Computed values

Formula & Symmetry & Functional & Result \\
\hline
NiReF6 & R-3 & r²SCAN+U & EFG V$_{zz}$ (Ni) -0.22 ×10²¹ V/m²; electric field gradient asymmetry η at the nickel nucleus 0.00; Ni quadrupolar coupling constant C$_{Q}$ (absolute value) 0.872 MHz; highest zero-field quadrupole resonance frequency of the Ni nuclei 0.436 MHz; EFG V$_{zz}$ (Re) -2.24 ×10²¹ V/m²; electric field gradient asymmetry η at the rhenium nucleus 0.00 \\
orthorhombic MgSn$_{3}$Br$_{8}$ & C222 & r²SCAN+rVV10 & EFG V$_{zz}$ (Mg) -0.114 ×10²¹ V/m²; electric field gradient asymmetry η at the magnesium nucleus 0.09; Mg quadrupolar coupling constant C$_{Q}$ (absolute value) 0.547 MHz; highest zero-field quadrupole resonance frequency of the Mg nuclei 0.164 MHz \\
monoclinic LiLaNpO$_{5}$ & C2/c & r²SCAN+U & EFG V$_{zz}$ (Li) 0.099 ×10²¹ V/m²; electric field gradient asymmetry η at the lithium nucleus 0.47; Li quadrupolar coupling constant C$_{Q}$ (absolute value) 0.096 MHz; highest zero-field quadrupole resonance frequency of the Li nuclei 0.050 MHz; EFG V$_{zz}$ (La) 33.5 ×10²¹ V/m²; electric field gradient asymmetry η at the lanthanum nucleus 0.23 \\
tetragonal VMn$_{3}$Ni$_{12}$ & P4/mmm & r²SCAN & EFG V$_{zz}$ (V) 0.28 ×10²¹ V/m²; electric field gradient asymmetry η at the vanadium nucleus 0.00; V quadrupolar coupling constant C$_{Q}$ (absolute value) 0.351 MHz; highest zero-field quadrupole resonance frequency of the V nuclei 0.075 MHz \\
tetragonal Mg$_{5}$Ag$_{4}$In$_{4}$ & I4/m & r²SCAN & EFG V$_{zz}$ (Ag) -2.79 ×10²¹ V/m²; electric field gradient asymmetry η at the silver nucleus 0.49; EFG V$_{zz}$ (In) 12.6 ×10²¹ V/m²; electric field gradient asymmetry η at the indium nucleus 0.12; In quadrupolar coupling constant C$_{Q}$ (absolute value) 236 MHz; highest zero-field quadrupole resonance frequency of the In nuclei 39.2 MHz \\
triclinic C$_{10}$H$_{7}$Br$_{3}$N$_{2}$O & P-1 & r²SCAN+rVV10 & EFG V$_{zz}$ (O) 23.2 ×10²¹ V/m²; electric field gradient asymmetry η at the oxygen nucleus 0.83; O quadrupolar coupling constant C$_{Q}$ (absolute value) 14.4 MHz; highest zero-field quadrupole resonance frequency of the O nuclei 3.90 MHz \\
tetragonal BaCaRu$_{2}$Ge$_{2}$ & P4mm & r²SCAN & EFG V$_{zz}$ (Ba) -6.86 ×10²¹ V/m²; electric field gradient asymmetry η at the barium nucleus 0.00; Ba quadrupolar coupling constant C$_{Q}$ (absolute value) 39.2 MHz; highest zero-field quadrupole resonance frequency of the Ba nuclei 19.6 MHz; EFG V$_{zz}$ (Ca) 0.26 ×10²¹ V/m²; electric field gradient asymmetry η at the calcium nucleus 0.00 \\
Ba3CuPaS6 & Cc & r²SCAN+rVV10 & EFG V$_{zz}$ (Cu) 8.48 ×10²¹ V/m²; electric field gradient asymmetry η at the copper nucleus 0.14; Cu quadrupolar coupling constant C$_{Q}$ (absolute value) 45.1 MHz; highest zero-field quadrupole resonance frequency of the Cu nuclei 22.6 MHz; EFG V$_{zz}$ (Pa) 14.9 ×10²¹ V/m²; electric field gradient asymmetry η at the protactinium nucleus 0.74 \\